Computed values

Within PBEsol, tetragonal AgIn3Sb2Te2 in P-4m2 (+1% (001) biaxial strain) is found to have a calculated band gap of 0.00 eV.
ScNi2Si2 in I4/mmm was studied in PBEsol, where its density of states within about 0.4 eV of the Fermi level equals 0.659 states/eV per atom and its highest zone-centre vibration of the computed cell equals 489.4 cm⁻¹.